The (110) surface plane of Fe2 Ni1 Ru1 (P4/mmm, no. 123) (4.2 Å film) was studied in GGA-PBE, where its mean distance to the nearest neighbour equals 2.446 Å, its distance between the film's outermost nuclei equals 2.310 Å and its shortest distance between two atoms equals 2.430 Å.

The (11-20) surface plane of Co1 Pd1 (R-3m, no. 166) (4.0 Å film) was studied in GGA-PBE, where its mean distance to the nearest neighbour equals 2.476 Å, its distance between the film's outermost nuclei equals 2.725 Å and its shortest distance between two atoms equals 2.217 Å.

Within GGA-PBE, the (10-11) surface of CaZn2Sb2 (P-3m1) (6.9 Å film) is found to have a mean distance to the nearest neighbour of 2.752 Å, a distance between the film's outermost nuclei of 4.223 Å and a shortest distance between two atoms of 2.608 Å.

The (11-20) surface of PbSnSTe (R3m) (8.8 Å film) was studied in GGA-PBE, where its mean distance to the nearest neighbour equals 2.768 Å, its distance between the film's outermost nuclei equals 6.894 Å and its shortest distance between two atoms equals 2.632 Å.

The (100) surface plane of Fe1 Mn1 Ni2 (I-4m2, no. 119) (5.3 Å film) was studied in GGA-PBE, where its mean distance to the nearest neighbour equals 2.463 Å, its distance between the film's outermost nuclei equals 3.704 Å and its shortest distance between two atoms equals 2.421 Å.

The (111) surface plane of cesium hexaiodostannate double perovskite (13.3 Å film) was studied in GGA-PBEsol, where its mean distance to the nearest neighbour equals 3.113 Å, its distance between the film's outermost nuclei equals 9.990 Å and its shortest distance between two atoms equals 2.858 Å.

Within GGA-PBEsol, the (010) surface plane of Pt2 S1 Se3 (Cm, no. 8) (5.6 Å film) is found to have a mean distance to the nearest neighbour of 2.389 Å, a distance between the film's outermost nuclei of 3.498 Å and a shortest distance between two atoms of 2.274 Å.

A (101)-cut slab of CuO (copper(II) oxide) (about 8 Å thick, with Se for the outermost O) was studied in GGA-PBEsol, where its mean distance to the nearest neighbour equals 1.966 Å, its height between the outermost atoms equals 7.956 Å and its distance from a replaced site to the nearest atom of the rest of the film equals 2.245 Å.

The (010) surface plane of Si4 Ta1 W1 (Cmmm, no. 65) (11.9 Å film) was studied in GGA-PBEsol, where its mean distance to the nearest neighbour equals 2.560 Å, its distance between the film's outermost nuclei equals 10.36 Å and its shortest distance between two atoms equals 2.535 Å.

The (100) surface plane of polar orthorhombic zirconium dioxide (10.6 Å film) was studied in GGA-PBE, where its mean distance to the nearest neighbour equals 2.023 Å, its distance between the film's outermost nuclei equals 10.26 Å and its shortest distance between two atoms equals 1.984 Å.

The (11-20) surface plane of Pt1 Se1 Te1 (P3m1, no. 156) (7.8 Å film) was studied in GGA-PBEsol, where its mean distance to the nearest neighbour equals 2.510 Å, its distance between the film's outermost nuclei equals 5.998 Å and its shortest distance between two atoms equals 2.420 Å.

The (100) surface plane of Al2 Ga1 Pt1 Ru2 (Cmmm, no. 65) (8.5 Å film) was studied in GGA-PBE, where its mean distance to the nearest neighbour equals 2.588 Å, its distance between the film's outermost nuclei equals 6.728 Å and its shortest distance between two atoms equals 2.565 Å.

Within GGA-PBE, the (001) surface plane of Co3Se4 (tricobalt tetraselenide) (C2/m, no. 12) (16.1 Å film) is found to have a mean distance to the nearest neighbour of 2.333 Å, a distance between the film's outermost nuclei of 15.42 Å and a shortest distance between two atoms of 2.237 Å.

Within GGA-PBEsol, the (100) surface plane of S1 Se1 Sn2 (Pmn2_1, no. 31) (4.1 Å film) is found to have a mean distance to the nearest neighbour of 2.664 Å, a distance between the film's outermost nuclei of 3.272 Å and a shortest distance between two atoms of 2.635 Å.

Within PBE+D3(BJ), a two-dimensional crystal of Br4 Mg1 Zn1 (P2/m, no. 10) (2 layers) is found to have a mean distance to the nearest neighbour of 2.640 Å, a height between the outermost atoms of 9.306 Å and a mean spacing of the layers of 6.274 Å.

A two-dimensional crystal of Hf3 Se8 V1 (C2/m, no. 12) (1 layer) was studied in PBE+D3(BJ) (remark: doubtful), where its mean distance to the nearest neighbour equals 2.594 Å, its height between the outermost atoms equals 3.286 Å and its lattice constant a equals 7.245 Å.

Within r²SCAN, the (11-20) surface of ZrNbC2 (R-3m) (4.8 Å film) is found to have a mean distance to the nearest neighbour of 2.196 Å, a distance between the film's outermost nuclei of 3.182 Å and a shortest distance between two atoms of 2.165 Å.

Within GGA-PBEsol, the (11-20) surface plane of C1 O1 Sc2 (P-6m2, no. 187) (7.5 Å film) is found to have a mean distance to the nearest neighbour of 2.103 Å, a distance between the film's outermost nuclei of 5.692 Å and a shortest distance between two atoms of 2.054 Å.

Within LDA, the (11-20) surface plane of Al1 Ga1 O3 (R3c, no. 161) (9.7 Å film) is found to have a mean distance to the nearest neighbour of 1.843 Å, a distance between the film's outermost nuclei of 9.227 Å and a shortest distance between two atoms of 1.744 Å.

Within GGA-PBEsol, the (110) surface plane of In1 N2 Y1 (P4/mmm, no. 123) (7.1 Å film) is found to have a mean distance to the nearest neighbour of 2.319 Å, a distance between the film's outermost nuclei of 4.754 Å and a shortest distance between two atoms of 2.281 Å.

Within GGA-PBEsol, the (10-10) surface plane of cadmoselite (cadmium selenide) (14.9 Å film) is found to have a mean distance to the nearest neighbour of 2.593 Å, a distance between the film's outermost nuclei of 12.89 Å and a shortest distance between two atoms of 2.516 Å.

A sheet of MoSSe (C2/m) (2 layers) was studied in PBE+D3(BJ), where its mean distance to the nearest neighbour equals 2.441 Å, its height between the outermost atoms equals 9.737 Å and its mean spacing of the layers equals 6.288 Å.

The (11-20) surface plane of Co2 Ni1 Si6 (P-3m1, no. 164) (5.6 Å film) was studied in LDA, where its mean distance to the nearest neighbour equals 2.269 Å, its distance between the film's outermost nuclei equals 3.829 Å and its shortest distance between two atoms equals 2.253 Å.

A two-dimensional crystal of Br4 Fe1 I4 Ni3 was studied in GGA-PBEsol, where its mean distance to the nearest neighbour equals 2.589 Å, its height between the outermost atoms equals 2.929 Å, its lattice constant a equals 7.555 Å, its mean distance from Ni to its 6 nearest neighbours equals 2.611 Å and its mean distance from Fe to its 6 nearest neighbours equals 2.659 Å.